## Zn$_{3}$MgSe$_{4}$ (P$\bar{4}$3m, #215), rhenium at the magnesium position (ReMg), ordered phase of the alloy
DFT-HSE06 results
lowest stable charge: 0.00 e

## rhombohedral perovskite AlLaO$_{3}$, tungsten interstitial (W$_{\mathrm{i}}$)
DD-RSH-CAM results
remark: a lower state may be missing; a charge may not be stable; this method missed its lab check
lowest stable charge: -2 e